Calculated properties

Formula	Space group	Case	Functional	Remark	Result
hafnium diboride	P6/mmm	Os interstitial migration	PBEsol on r2SCAN geometries	not checked against measurements; may not be converged with the cell's size	solution energy at the highest saddle point, relative to bulk Os 13.89 eV
monolayer MoTe2 with an adsorbed Mn_6 cluster	-	prior to any reaction with the substrate	PBEsol	the same calculation in r2SCAN+rVV10 missed its lab check; rests on an intact structure that is metastable against reacting with the surface; its magnetic state differs between methods	ΔE(upright or heaped − flat-lying) -1.46 eV
hydroxylated (101) face of α-cristobalite SiO2 with 4.9 OH nm⁻² present as single silanols	-	band of the antisymmetric deformation of CH3 bonded to C (8 modes per cell) at the reacting site after the step O-SiMe3* + [AlMe2(OiPr)]2 → O-Al2Me3(OiPr)2* + SiMe4 (earlier: SiMe3(NMe2) binds at O-H and loses NMe2 as HNMe2), 1.6 nm² per periodic cell	PBEsol	not checked against measurements; the product may have lower forms	absolute IR intensity A per cell (E-field perpendicular to the surface) 14 km/mol
rutile (titanium(IV) oxide)	-	Tc-on-Ti substitution, charge +2, spin 1/2, about C2 symmetry, nucleus: Ti with 6 O at 1.87 to 2.04 Å, 3.04 Å from the atom with the most spin, mean of 2 alike	DD-PBE0 on HSE06 geometries	-	spin density integrated over the atom's Voronoi cell 0.010 electrons
surface reaction Ti(CH3)Cl3(ads) + AlCl3(ads) → Ti(CH3)Cl2(ads) + AlCl4(ads) on Al-terminated Al3Ti(110)	-	-	r2SCAN+rVV10//rev-vdW-DF2	the same calculation in rev-vdW-DF2 missed its lab check; further bonds break past the saddle	barrier height from the separately adsorbed reactants 0.92 eV
gaseous RhH(PH2)Cl(CO)2	-	-	ωB97X-D3(BJ)	a species has a lower, rearranged form	permanent dipole moment 4.47 D
reactant complex of the gas-phase ligand exchange TiCpCl3 + Al(CH3)3 → Ti(CH3)Cl3 + Al(CH3)2Cp	-	S = 0	r2SCAN-D4//ωB97X-D3(BJ)	not checked against measurements	relative enthalpy ΔH at 298 K (isolated reactants taken as zero) -36.2 kJ mol⁻¹
complex of one nitrogen vacancy and 2 fluorine atoms near the interface of SiO2 on GaN(1-100)	-	0.5 Å deep in GaN, measured from interface 1	r2SCAN	one site in one model; includes a wider rearrangement of the stack; the carrier is trapped on other atoms nearby; its depth differs with its charge; not checked against measurements	binding energy (positive if bound) relative to 2 separate atoms of interstitial F 5.2 Å into the GaN (Fermi level at the CBM of GaN) 5.91 eV